{"compound": "Li3RuO4", "space_group": "#91", "method": "r²SCAN", "volumetric mass density [g cm⁻³]": 4.36, "decomposition energy (negative if stable) [meV atom⁻¹]": -23, "atomisation energy per atom [eV/atom]": 4.61}
{"compound": "Ca3SbN", "space_group": "Pm-3m", "method": "r²SCAN", "volumetric mass density [g cm⁻³]": 3.74, "decomposition energy (negative if stable) [meV atom⁻¹]": -130, "atomisation energy per atom [eV/atom]": 4.02}
{"compound": "indium(I) chloride (InCl)", "space_group": "#225", "method": "GGA-PBE", "volumetric mass density [g cm⁻³]": 3.69, "atomisation energy per atom [eV/atom]": 2.71, "experimental value": "InCl (P213): cohesive energy = 2.95 eV per atom; InCl (phase not stated): density = 4.19 g/cm³ (cubic)"}
{"compound": "KCu3Se2", "space_group": "#164", "method": "r²SCAN", "volumetric mass density [g cm⁻³]": 4.22, "decomposition energy (negative if stable) [meV atom⁻¹]": 36, "atomisation energy per atom [eV/atom]": 3.44}
{"compound": "orthorhombic CaVO3", "method": "r2SCAN+U+rVV10", "volumetric mass density [g cm⁻³]": 4.32, "decomposition energy (negative if stable) [meV atom⁻¹]": -23, "experimental value": "density = 4.291 g/cm³ (perovskite type, X-ray cell volume)"}
{"compound": "anti-K2NiF4-type Ba4Sb2O", "method": "GGA-PBE", "volumetric mass density [g cm⁻³]": 5.22, "decomposition energy (negative if stable) [meV atom⁻¹]": 6, "atomisation energy per atom [eV/atom]": 3.83}
{"compound": "CaHg2Cl6", "space_group": "#58", "method": "r2SCAN+rVV10", "volumetric mass density [g cm⁻³]": 4.63, "atomisation energy per atom [eV/atom]": 2.74}
{"compound": "BaCu2Te2", "space_group": "#62", "method": "r²SCAN", "volumetric mass density [g cm⁻³]": 6.67, "atomisation energy per atom [eV/atom]": 3.74}
{"compound": "Rb3Au3Sb2", "space_group": "#166", "method": "r²SCAN", "volumetric mass density [g cm⁻³]": 6.73, "decomposition energy (negative if stable) [meV atom⁻¹]": -34, "atomisation energy per atom [eV/atom]": 2.75}
{"compound": "NaSi2O4(OH)", "space_group": "#1", "method": "r²SCAN", "volumetric mass density [g cm⁻³]": 2.27, "decomposition energy (negative if stable) [meV atom⁻¹]": 24, "atomisation energy per atom [eV/atom]": 5.52}
{"compound": "NaAg3Fe2O6", "space_group": "#12", "method": "r2SCAN+U", "volumetric mass density [g cm⁻³]": 6.10, "DOS at EF [per eV per atom]": 0.251}
{"compound": "B2 nickel monoaluminide", "space_group": "#221", "method": "r²SCAN", "volumetric mass density [g cm⁻³]": 6.06, "decomposition energy (negative if stable) [meV atom⁻¹]": -57, "atomisation energy per atom [eV/atom]": 4.80, "DOS at EF [per eV per atom]": 0.39, "experimental value": "density = 5.9 g/cm³ (B2, approximate)"}